Ti$_2$Rh (space group I4/mmm), K-for-Ti substitution, 1 in every 18 substituted
functional: SOGGA
density of states within about 0.4 eV of the Fermi energy: 0.782 states/eV per atom